formula	system	method	remark	result
gaseous MnBr	name: manganese monobromide	ωB97M-V//ωB97X-D3(BJ)	not checked against measurements	vertical ionization energy 7.80 eV; adiabatic ionization energy 7.66 eV; vertical electron affinity 1.53 eV; adiabatic electron affinity 1.62 eV; anion vertical detachment energy 1.74 eV
gaseous AsH(NH2)	name: amidohydridoarsenic	B2GP-PLYP-D3(BJ)//ωB97X-D3(BJ)	not checked against measurements	vertical ionization energy 7.54 eV; adiabatic ionization energy 7.34 eV; vertical electron affinity 0.19 eV; adiabatic electron affinity 0.71 eV; anion vertical detachment energy 1.00 eV
gaseous TeO2Br	name: bromodioxotellurium	ωB97M-V//ωB97X-D3(BJ)	not checked against measurements; spin-contaminated	vertical ionization energy 10.60 eV
gaseous V(O)Me	name: methyloxovanadium	PBE0-D3(BJ)//ωB97X-D3(BJ)	not checked against measurements	vertical ionization energy 8.16 eV; adiabatic ionization energy 7.79 eV; vertical electron affinity 1.15 eV; adiabatic electron affinity 1.25 eV; anion vertical detachment energy 1.36 eV
gaseous Ru(allyl)2(CO)2	name: bis(allyl)dicarbonylruthenium	r2SCAN-D4//ωB97X-D3(BJ)	not checked against measurements	vertical ionization energy 8.28 eV; adiabatic ionization energy 7.57 eV; adiabatic electron affinity (the anion is rearranged) 0.56 eV; anion vertical detachment energy (the anion is rearranged) 1.73 eV
gaseous ZnH(NiPr2)	name: (diisopropylamido)hydridozinc	ωB97M-V//ωB97X-D3(BJ)	not checked against measurements	vertical ionization energy 7.44 eV; adiabatic ionization energy 7.21 eV
gaseous SiCl3Br	name: bromotrichlorosilane	B2GP-PLYP-D3(BJ)//ωB97X-D3(BJ)	-	vertical ionization energy 11.26 eV; adiabatic ionization energy 10.80 eV
gaseous GeCl3(NHMe)	name: trichloro(methylamino)germane	r2SCAN-D4//ωB97X-D3(BJ)	not checked against measurements	vertical ionization energy 9.55 eV; adiabatic ionization energy 8.81 eV; adiabatic electron affinity 1.59 eV; anion vertical detachment energy 3.26 eV
gaseous AlMe2(PH3)	name: dimethyl(phosphine)aluminium	ωB97M-V//ωB97X-D3(BJ)	not checked against measurements	vertical ionization energy 5.86 eV; adiabatic ionization energy 5.09 eV; vertical electron affinity 0.24 eV; adiabatic electron affinity 0.66 eV; anion vertical detachment energy 0.90 eV
gaseous TaCl4(OSiMe3)	name: tetrachloro(trimethylsiloxo)tantalum	ωB97M-V//ωB97X-D3(BJ)	not checked against measurements	vertical ionization energy 10.68 eV; adiabatic ionization energy (the cation is in loosely held pieces) 9.30 eV; vertical electron affinity 1.93 eV; adiabatic electron affinity 2.27 eV; anion vertical detachment energy 2.66 eV
gaseous MnCl(CO)	name: carbonylchloromanganese	ωB97M-V//ωB97X-D3(BJ)	not checked against measurements	vertical ionization energy 7.68 eV; adiabatic ionization energy 7.13 eV
gaseous ZnEt(OSiH3)	name: ethyl(siloxo)zinc	r2SCAN-D4//ωB97X-D3(BJ)	not checked against measurements	vertical ionization energy 9.43 eV; adiabatic ionization energy 9.16 eV; adiabatic electron affinity 0.25 eV; anion vertical detachment energy 1.26 eV
gaseous Ge(NMe2)3	name: tris(dimethylamido)germanium	r2SCAN-D4//ωB97X-D3(BJ)	not checked against measurements	vertical ionization energy 6.12 eV; adiabatic ionization energy 5.77 eV; vertical electron affinity 0.69 eV; adiabatic electron affinity 1.67 eV; anion vertical detachment energy 2.16 eV
gaseous Zn(SMe)2	name: bis(methanethiolato)zinc	B2GP-PLYP-D3(BJ)//ωB97X-D3(BJ)	not checked against measurements	vertical ionization energy 8.86 eV; adiabatic ionization energy 8.64 eV; adiabatic electron affinity 0.57 eV; anion vertical detachment energy 1.58 eV
gaseous CrOF4	name: tetrafluorooxochromium	PBE0-D3(BJ)//ωB97X-D3(BJ)	not checked against measurements; the double hybrid and the other functionals disagree	vertical ionization energy 14.03 eV; adiabatic ionization energy (the cation is rearranged) 12.37 eV
gaseous CoCl(OH)	name: chloro(hydroxo)cobalt	B2GP-PLYP-D3(BJ)//ωB97X-D3(BJ)	not checked against measurements	vertical ionization energy 10.66 eV; adiabatic ionization energy 10.03 eV
gaseous InMe2(OMe)	name: methoxodimethylindium	r2SCAN-D4//ωB97X-D3(BJ)	not checked against measurements	vertical ionization energy 8.73 eV; adiabatic ionization energy 8.04 eV; adiabatic electron affinity 0.61 eV; anion vertical detachment energy 1.36 eV
gaseous SiH2Ph	name: dihydrido(phenyl)silicon	ωB97M-V//ωB97X-D3(BJ)	not checked against measurements	vertical ionization energy 7.41 eV; adiabatic ionization energy 6.67 eV; vertical electron affinity 1.04 eV; adiabatic electron affinity 1.53 eV; anion vertical detachment energy 1.97 eV
gaseous Zr(NEtMe)	name: (ethylmethylamido)zirconium	PBE0-D3(BJ)//ωB97X-D3(BJ)	not checked against measurements; a ground state's spin is unsure	vertical ionization energy 5.54 eV; adiabatic ionization energy (the cation is rearranged) 5.39 eV; vertical electron affinity 0.45 eV; adiabatic electron affinity 0.55 eV
gaseous ZrCl2(NEt2)	name: dichloro(diethylamido)zirconium	ωB97M-V//ωB97X-D3(BJ)	not checked against measurements	vertical ionization energy 6.84 eV; adiabatic ionization energy (the cation is rearranged) 6.49 eV; vertical electron affinity 0.70 eV; adiabatic electron affinity 0.83 eV; anion vertical detachment energy 0.87 eV
gaseous Hf(OMe)4	name: tetramethoxohafnium	B2GP-PLYP-D3(BJ)//ωB97X-D3(BJ)	not checked against measurements	vertical ionization energy 9.45 eV; adiabatic ionization energy 9.17 eV
gaseous NbO2	name: niobium dioxide	CCSD(T)//ωB97X-D3(BJ)	not checked against measurements	vertical ionization energy 7.76 eV; vertical electron affinity 1.77 eV; adiabatic electron affinity 1.84 eV; anion vertical detachment energy 1.83 eV
gaseous InCl3(AsH3)	name: (arsine)trichloroindium	PBE0-D3(BJ)//ωB97X-D3(BJ)	not checked against measurements	vertical ionization energy 10.43 eV; vertical electron affinity 0.67 eV; adiabatic electron affinity (the anion is in loosely held pieces) 1.97 eV; anion vertical detachment energy (the anion is in loosely held pieces) 3.45 eV
gaseous Mo(CF3)Cl5	name: pentachloro(trifluoromethyl)molybdenum	ωB97M-V//ωB97X-D3(BJ)	not checked against measurements	vertical ionization energy 10.39 eV; adiabatic ionization energy (the cation is rearranged) 6.92 eV; vertical electron affinity 4.47 eV